Calculated properties

- CuV2Te4 (C2/m): r2SCAN crystal density 6.78 g/cm3, energy above the lowest-energy combination of other phases 66 meV/atom, energy of cohesion 3.59 eV atom⁻¹, electronic density of states at the Fermi level N(EF) 0.36 per eV per atom
- ordered Mg0.75Zn0.25O (Pm-3m): r2SCAN crystal density 4.48 g/cm3, energy above the lowest-energy combination of other phases 23 meV/atom, energy of cohesion 4.86 eV atom⁻¹
- Co3Ni (P63/mmc): r2SCAN crystal density 9.22 g/cm3, energy above the lowest-energy combination of other phases -9 meV/atom, energy of cohesion 4.73 eV atom⁻¹, electronic density of states at the Fermi level N(EF) 0.50 per eV per atom
- ZnInGaO4 (R3m): r2SCAN crystal density 6.40 g/cm3, energy above the lowest-energy combination of other phases 22 meV/atom, energy of cohesion 4.46 eV atom⁻¹; vs lab value: ZnInGaO4 (amorphous): density 5.9 g/cm³ (film, X-ray reflectivity)
- AgAl5S8 (F-43m): r2SCAN crystal density 3.20 g/cm3, energy above the lowest-energy combination of other phases 27 meV/atom, energy of cohesion 4.30 eV atom⁻¹; vs lab value: Ag0.5Al2.5S4 (alloy, spinel, Fd-3m): density 3.26 g/cm³ (X-ray density)
- TmOF (P21/c): r2SCAN crystal density 8.49 g/cm3, energy above the lowest-energy combination of other phases -24 meV/atom; vs lab value: TmOF (phase not stated): density 8.93 g/cm³
- ScNi2Si3 (I4/mmm): PBEsol crystal density 4.92 g/cm3, energy above the lowest-energy combination of other phases 24 meV/atom, electronic density of states at the Fermi level N(EF) 0.50 per eV per atom
- YIr3P (P4/nmm): r2SCAN crystal density 13.89 g/cm3, energy above the lowest-energy combination of other phases 18 meV/atom, energy of cohesion 6.64 eV atom⁻¹, electronic density of states at the Fermi level N(EF) 0.62 per eV per atom
- Ca3SiO5 (P63mc): r2SCAN crystal density 3.10 g/cm3, energy above the lowest-energy combination of other phases 28 meV/atom, energy of cohesion 6.07 eV atom⁻¹; vs lab value: Ca3SiO5 (phase not stated): density 3.13 g/cm³
- Sc8As4S3 (C2/m): r2SCAN crystal density 4.15 g/cm3, energy above the lowest-energy combination of other phases 39 meV/atom, energy of cohesion 5.19 eV atom⁻¹, electronic density of states at the Fermi level N(EF) 0.47 per eV per atom
- Na6MnCl8 (Fm-3m): r2SCAN crystal density 2.27 g/cm3, energy above the lowest-energy combination of other phases -4 meV/atom, energy of cohesion 3.35 eV atom⁻¹
- Sc3SbTe3 (P21/m): r2SCAN+rVV10 crystal density 5.29 g/cm3, energy above the lowest-energy combination of other phases 39 meV/atom, energy of cohesion 4.59 eV atom⁻¹, electronic density of states at the Fermi level N(EF) 0.08 per eV per atom
- FeTa3S6 (P6322): rev-vdW-DF2 crystal density 8.06 g/cm3, electronic density of states at the Fermi level N(EF) 0.17 per eV per atom
- Ba2SrUO6 (R-3): r2SCAN crystal density 6.63 g/cm3, energy above the lowest-energy combination of other phases 7 meV/atom, energy of cohesion 6.18 eV atom⁻¹
- Hf2V2C3 (C2/m): r2SCAN crystal density 9.73 g/cm3, energy above the lowest-energy combination of other phases 25 meV/atom, energy of cohesion 7.26 eV atom⁻¹, electronic density of states at the Fermi level N(EF) 0.37 per eV per atom
- CaLaAlO4 (I4mm): r2SCAN crystal density 5.30 g/cm3, energy of cohesion 6.47 eV atom⁻¹
- chalcopyrite ZnSiAs2: r2SCAN crystal density 4.71 g/cm3, energy above the lowest-energy combination of other phases -107 meV/atom, energy of cohesion 3.24 eV atom⁻¹; vs lab value: density 4.69 g/cm³ (298 K, pycnometry)
- BiInS2 (P21/m): r2SCAN+rVV10 crystal density 6.10 g/cm3, energy above the lowest-energy combination of other phases 23 meV/atom, energy of cohesion 3.39 eV atom⁻¹, electronic density of states at the Fermi level N(EF) 0.01 per eV per atom
- Zr2RhCu (Fm-3m): r2SCAN+rVV10 crystal density 8.33 g/cm3, energy above the lowest-energy combination of other phases 80 meV/atom, energy of cohesion 5.89 eV atom⁻¹, electronic density of states at the Fermi level N(EF) 0.86 per eV per atom
- spinel MnFe2O4: r2SCAN+U crystal density 4.93 g/cm3, energy above the lowest-energy combination of other phases -39 meV/atom; vs lab value: density 4.87 g/cm³ (spinel, X-ray density)
- CaAl12O19 (P63mc): r2SCAN crystal density 3.79 g/cm3, energy above the lowest-energy combination of other phases 2 meV/atom, energy of cohesion 6.41 eV atom⁻¹; vs lab value: CaAl12O19 (hibonite, P63/mmc): density 3.69 g/cm³
- BaSnS2 (P21/c): r2SCAN crystal density 4.48 g/cm3, energy above the lowest-energy combination of other phases -19 meV/atom, energy of cohesion 4.31 eV atom⁻¹; vs lab value: density 4.6298 g/cm³ (monoclinic, X-ray density)
- MgPt3Ga3 (R-3): r2SCAN crystal density 11.93 g/cm3, energy above the lowest-energy combination of other phases 25 meV/atom, energy of cohesion 4.61 eV atom⁻¹, electronic density of states at the Fermi level N(EF) 0.26 per eV per atom
- LiScSi2O6 clinopyroxene (C2/c): r2SCAN crystal density 3.07 g/cm3, energy above the lowest-energy combination of other phases -5 meV/atom, energy of cohesion 6.37 eV atom⁻¹
- Mn4RhS8 (R3m): r2SCAN crystal density 3.94 g/cm3, energy above the lowest-energy combination of other phases 33 meV/atom, energy of cohesion 4.04 eV atom⁻¹, electronic density of states at the Fermi level N(EF) 0.30 per eV per atom
- Nb3C (Immm): r2SCAN crystal density 7.99 g/cm3, energy of cohesion 6.84 eV atom⁻¹, electronic density of states at the Fermi level N(EF) 0.72 per eV per atom
- Ni2MnGa (I4/mmm): r2SCAN crystal density 8.38 g/cm3, energy above the lowest-energy combination of other phases -38 meV/atom, energy of cohesion 4.23 eV atom⁻¹, electronic density of states at the Fermi level N(EF) 0.35 per eV per atom; vs lab value: Ni2MnGa (L21, Fm-3m): density 8.09 g/cm³ (powder, X-ray density from cell 5.835 A, X-ray diffraction)
- ZnBe3Se4 (P-43m): r2SCAN+rVV10 crystal density 4.61 g/cm3, energy above the lowest-energy combination of other phases 24 meV/atom, energy of cohesion 3.91 eV atom⁻¹
- BiInS4 (P2/m): r2SCAN+rVV10 crystal density 5.37 g/cm3, energy above the lowest-energy combination of other phases 271 meV/atom, energy of cohesion 3.16 eV atom⁻¹
- NdCdSn (I4/mmm): r2SCAN crystal density 7.68 g/cm3, energy above the lowest-energy combination of other phases 19 meV/atom, electronic density of states at the Fermi level N(EF) 0.32 per eV per atom
- Na2NdP5O15 (Cc): r2SCAN crystal density 3.29 g/cm3, energy above the lowest-energy combination of other phases 34 meV/atom
- Na2GeS3 (P-1): r2SCAN+rVV10 crystal density 2.68 g/cm3, energy above the lowest-energy combination of other phases 22 meV/atom, energy of cohesion 3.57 eV atom⁻¹; vs lab value: Na2GeS3 (monoclinic, P21/c): density 2.51 g/cm³